First-principles data

We ran DFT-HSE06 on hydrogen interstitial near the interface between orthorhombic HfO₂(100) and amorphous SiO₂ (4.0 Å on the HfO₂ (orthorhombic) side of interface 2, bonded to 1 oxygen at charge +1 but to 3 hafnium at charge -2) (remark: one site in one model; the H stays a proton, with its electrons on the stack's own atoms; its depth differs with its charge; this method missed its lab check) and found that its effective correlation energy U (charge -1) is 3.83 eV. We ran DD-r²SCAN on an Al–Ba defect pair (Al_Hf–Ba_Hf) in monoclinic HfO₂ (P2₁/c) (charge-state-specific ground-state geometry) (remark: not checked against measurements) and found that its relaxation volume (charge -3, Fermi level at the valence band top) is 18.1 Å³, its relaxation volume (charge -3, Fermi level at the conduction band bottom) is 14.4 Å³, its slope of the formation energy with tensile biaxial strain in the (001) plane (charge -3, Fermi level at the valence band top) is -288 meV/% and its slope of the formation energy with tensile strain under uniaxial stress along [100] (charge -3, Fermi level at the valence band top) is -239 meV/%. We ran LC-ωPBE-D3(BJ)/SMD//B3LYP-D4 on the aqueous cleavage of the Si-O bond of Si(OH)F2-OH by F⁻ with NH4⁺ (3 additional explicit water molecules, 1 M preassociated etchant, associative pathway) (remark: this method missed its lab check) and found that its Gibbs energy of the reactant complex relative to the separated reactants (25 °C) is 1.5 kJ/mol, its Gibbs energy of the first transition state relative to the separated reactants (Si-F forms, 25 °C) is 25.5 kJ/mol, its Gibbs energy of the first intermediate relative to the separated reactants (adduct, 25 °C) is -8.5 kJ/mol, its Gibbs energy of the second intermediate relative to the separated reactants (adduct, 25 °C) is 43.7 kJ/mol, its Gibbs energy of the third transition state relative to the separated reactants (Si-O breaks and H transfer, 25 °C) is 45.1 kJ/mol and its Gibbs energy of the product complex relative to the separated reactants (25 °C) is 18.4 kJ/mol. When the reaction Mn* + THF(g) → Mn(THF)* at a top Mn atom (originally bonded to 5 Cl) on (101̄4) MnCl₂ (1.58 nm² surface cell) is calculated with rev-vdW-DF2//r²SCAN+rVV10 (remark: not checked against measurements), the reaction energy of the ligand's uptake is -0.92 eV. We ran DFT-r2SCAN on a N–O defect pair (Nᵢ–Oᵢ) in Si (M_tot = 0 μ_B at q = +1, M_tot = 1 μ_B at q = 0) (remark: one charge is never the lowest (negative U); one vibration describes it poorly; such values missed their lab check) and found that its Huang Rhys factor (charge +1, from the geometry of charge 0) is 15, its effective phonon energy (charge +1, along the +1/0 configuration coordinate) is 47 meV and its effective phonon energy (charge 0, along the +1/0 configuration coordinate) is 23 meV. When a Zn atom (bonded to 3 O; to 4 O without the defect; 2.51 Å from the defect) at interstitial H (charge -1; as a hydroxyl; nearest metals Ga at 2.4 Å, Zn at 2.5 Å, Ga at 2.8 Å, In at 2.8 Å and Zn at 3.0 Å) in amorphous In-Ga-Zn oxide (In:Ga:Zn = 1:4:1) is calculated with HSE06 on r²SCAN geometries (remark: such values missed their lab check; a learned potential made the glass; metals trap two of the electrons, and in HSE06 such forms are almost never as stable as charge +1), the quadrupole coupling C_Q of ⁶⁷Zn is 22.7 MHz. We ran HSE06-D3(BJ)//r²SCAN+rVV10 on the etch step (*N)3Si(NH2) + HF(g) + H2O(g) → (*N)2SiF(NH2) + *NH + H2O(g) (HF breaking the Si-N back bond, with H2O as the proton's relay) on amorphous Si₃N₄ substrate covered with NH₂ at 4.3 per nm² and NH at 4.3 per nm² (initial d(Si-N) = 1.72, 1.75, 1.77, 1.77 Å at the reacting Si, 1.77 Å bond broken, cell area 1.16 nm²) (remark: not checked against measurements; a proton is already shared or passed in the adsorbed state; one patch of a glass that a learned potential made; one site of one small amorphous model; the surface is metastable, as it has a lower form) and found that its co-adsorption energy of both molecules before reaction (negative if bound) is -1.54 eV. We ran r²SCAN ΔSCF on r²SCAN+rVV10 geometries on a C atom (bonded to 2 H, C and S) of intact adsorbed BuSH on clean NiSi(010) slab (Miller indices referred to the Pnma cell with b shortest) (adsorbed at an areal density of 0.89/nm²) (remark: not checked against measurements; the thin slab distorts; the surface is metastable, as it has a lower form; at best metastable, as a reacted form is lower) and found that its core-level C 1s binding-energy shift (relative to C bonded to 2 H, C and S in gaseous BuSH, after adding the adsorbate-free surface's work function) is -1.16 eV, its initial-state part of the C 1s shift (relative to C bonded to 2 H, C and S in gaseous BuSH, after adding the adsorbate-free surface's work function) is 1.11 eV and its final-state (screening) part of the C 1s shift (relative to C bonded to 2 H, C and S in gaseous BuSH, after adding the adsorbate-free surface's work function) is -2.27 eV. When the reaction Rh(MeCp)(chd)* → Rh(cyclo[CH2CHCHCHCHCH])(MeCp)* + H* on Rh(100) (chd: 1,3-cyclohexadiene) is calculated with rev-vdW-DF2 (remark: a lower path, on which other bonds change too, may exist), the C-H distance in the transition state (breaking bond) is 1.42 Å, the magnitude of the transition state's imaginary frequency (rigid slab) is 757 cm-1, the net Bader charge on the adsorbate in the transition state is 0.07 e and the zero-point correction to the forward barrier is -0.15 eV. When a Ga atom (with a share of the trapped electrons; neighbours O at 1.91, 1.92 and 1.98 Å; nearest metal Ga at 2.60 Å; 1.38 Å from the defect) at an O vacancy (charge 0; the missing O was bonded to 3 Ga; nearest metals Ga at 1.4 Å, Ga at 1.6 Å, Ga at 2.0 Å, Ga at 2.8 Å and Zn at 3.1 Å) in amorphous gallium-zinc oxide (5:1 Ga:Zn) is calculated with DFT-r2SCAN (remark: a learned potential made the glass), the gain of s electrons in the atom's sphere (relative to the same atom without the defect) is 0.13. We ran ωB97M-V/C-PCM//B3LYP-D4 on the aqueous cleavage of the Si-O bond of Si(OSiH3)3-OSiH3 (a cluster model of SiO2) by two HF (3 further explicit waters, etchant at 1 mol/L, its parts already together, associative path) (remark: this method missed its lab check; in ωB97M-V/SMD it lies below a neighboring minimum, so is no barrier from that side) and found that its Gibbs energy of the second transition state relative to the separated reactants (H transfer, 25 °C) is 63.4 kJ/mol. When initially bare Au(111), after adsorbing 4.6 O per nm² (0.87 nm² cell) is calculated with rev-vdW-DF2//r²SCAN+rVV10 (remark: a rebuilt layer, which a real surface needn't reach; r2SCAN+rVV10 missed its lab check on level shifts), the work function is 5.94 eV and the change in work function from the unmodified surface is 0.50 eV.